{"compound": "SrMgNi4", "space_group": "F-43m, cubic", "method": "r²SCAN", "Drude plasma frequency [eV]": 2.99, "RMS Fermi velocity [×10⁵ m/s]": 2.72, "λ × ρ_0 [×10⁻¹⁶ Ω m²]": 18.2, "transport spin polarisation [%]": 22}
{"compound": "Zr2NiGa8", "space_group": "P4/mmm, tetragonal", "method": "r²SCAN", "mean atomic volume [Å³/atom]": 16.4}
{"compound": "Ac2BiScS6", "space_group": "P21/c, monoclinic", "method": "r²SCAN+rVV10", "barycentre of the filled part of the Ac 5f band referenced to the valence band edge E_v [eV]": -3.19, "S 3p orbital occupancy per atom": 4.7, "barycentre of the filled part of the S 3p band referenced to the valence band edge E_v [eV]": -2.08}
{"compound": "RhPtSb2", "space_group": "P-3m1, trigonal", "method": "r²SCAN", "reflectance (λ = 450 nm) [%]": 45, "reflectance (λ = 550 nm) [%]": 58, "reflectance (λ = 633 nm) [%]": 63, "reflectance (λ = 650 nm) [%]": 63}
{"compound": "CaCdO2", "space_group": "P4/mmm", "method": "r²SCAN shifted to the HSE06 gap", "long-wavelength refractive index": 2.05, "high-frequency dielectric constant": 4.21, "optical constant n at 589 nm": 2.13, "birefringence in the long-wavelength limit": 0.006, "birefringence (λ = 589 nm)": 0.009, "threshold energy for direct absorption of 1 per micrometer [eV]": 2.84}
{"compound": "ordered Zr1.5Ti0.5Ga", "space_group": "Cmmm, orthorhombic", "method": "r²SCAN", "Zr 4d orbital occupancy per atom": 3.1, "occupied Zr 4d band centre relative to E_F [eV]": -1.66, "Ti 3d orbital occupancy per atom": 2.8, "occupied Ti 3d band centre relative to E_F [eV]": -1.12, "Ga 4s orbital occupancy per atom": 1.1, "occupied Ga 4s band centre relative to E_F [eV]": -6.67}
{"compound": "Na3PuO4(OH)2", "space_group": "Fdd2, orthorhombic", "method": "r²SCAN+U", "H 1s orbital occupancy per atom": 0.3, "barycentre of the filled part of the H 1s band referenced to the valence band edge E_v [eV]": -4.74}
{"compound": "K5H4Br", "space_group": "R-3m", "method": "r²SCAN+rVV10", "NN K–H separation [Å]": 2.86, "NN K–Br separation [Å]": 3.18}